tetragonal CSi3 [P-4m2] by MACE-MPA-0 (machine-learned potential) (remark: doubtful: it relaxed to a cell whose proportions differ from the given one's by over 8%) -> lowest ω_opt(Γ) (< 0 if imaginary) 187.4 cm^-1
RbLiSe [F-43m] by GW (G0W0 from PBE) -> computed smallest direct gap 3.547 eV
rhombohedral BiAsSTe2 [R3m], keeping the BiSbSTe2 lattice by hybrid DFT (HSE06) -> computed smallest direct gap 0.376 eV
monoclinic Ti3HfSi2Ge2 [Pm], (001)-plane biaxial strain: -1.5% by DFT (PBEsol) -> near-Fermi-level density of states (DOS, window half-width ≈ 0.2 eV) 0.313 states/eV per atom, ΔE vs. the undeformed cell 5.990 meV per atom, average of the two in-plane principal stresses (tension taken as positive) -4.030 GPa
tetragonal Al2GaSbAs2 [I-4m2], P = 4 GPa by DFT (PBE) (remark: doubtful) -> total (electronic + ionic) dielectric constant 13
Mg4SeTe3 [P3m1] by DFT (PBEsol) -> computed smallest direct gap 1.857 eV
monoclinic SbNb2VO10 [Pm] by DFT (r2SCAN) -> average volume per atom 13 Å^3/atom
GeSi15 [Amm2], +1% biaxial strain in the (010) plane by Tersoff (force field) -> ΔE vs. the undeformed cell 2.370 meV per atom, average of the two in-plane principal stresses (tension taken as positive) 1.880 GPa
monoclinic Ca4GeN4 [P21/c], (010)-plane biaxial strain: +3% by DFT (r2SCAN) -> d_max from N to its first coordination shell 1.959 Å, (010) out-of-plane strain -1.430 %
Zn2SSe [P-4m2], +1.5% biaxial strain in the (110) plane by GLLB-SC -> hole eff. mass (directional harmonic avg.) 0.378 m0
monoclinic Ga5InN6 [Cm] by WC -> formation enthalpy -0.6 eV/atom
trigonal yttrium monobromide [P-3m1], keeping the YI lattice by r2SCAN+D3(BJ) -> near-Fermi-level density of states (DOS, window half-width ≈ 0.2 eV) 1.521 states/eV per atom, mean carrier speed at the Fermi energy 1.737 10⁵ m/s, elastic tensor component C11 26.77 GPa, elastic tensor component C12 16.72 GPa, elastic tensor component C13 -2.46 GPa, elastic tensor component C33 -3.07 GPa